Simulation summary

Q: What does r2SCAN give for ZnMg2S3 [Cmc21]?
A: The bulk modulus is 65 GPa.

Task: estimate the r2SCAN result for Sc4MgN4 [I4/mmm].
Answer: bulk modulus 161 GPa

Q: What does r2SCAN+U give for ilmenite-type VCuO3 [R-3]?
A: The bulk modulus is 147 GPa.

Task: estimate the r2SCAN result for Al2Sc6N [Fm-3m].
Answer: bulk modulus 83 GPa